Calculated properties

Compound & Symmetry & Theory & Result \\
\hline
ThPt$_3$B & #99 & GGA-PBE & calculated density 16.30 g cm⁻³; formation energy with respect to competing phases -41 meV/atom; crystal binding energy relative to isolated atoms 6.76 eV/atom; density of states at the Fermi level 0.55 per eV per atom \\
CaFeF$_6$ & #2 & r²SCAN+U & formation enthalpy -2.90 eV/atom \\
VMnSi & #129 & GGA-PBE & calculated density 5.80 g cm⁻³; formation energy with respect to competing phases 130 meV/atom; crystal binding energy relative to isolated atoms 5.00 eV/atom; density of states at the Fermi level 0.58 per eV per atom \\
rhombohedral lanthanum nickel manganite & - & r²SCAN+rVV10 & formation enthalpy -2.91 eV/atom \\
Co$_2$TeO$_6$ & #163 & r²SCAN+U & volume per atom 10.4 Å3/atom \\
BaSiOS2 & P212121 & GGA-PBE & total magnetic moment per atom 0.00 Bohr magnetons per atom \\
SrMnNiAs2 & P4/nmm & r2SCAN meta-GGA & formation enthalpy -0.82 eV/atom \\
CdBe$_4$S$_5$ & #119 & GGA-PBE & calculated density 3.13 g cm⁻³; crystal binding energy relative to isolated atoms 4.03 eV/atom \\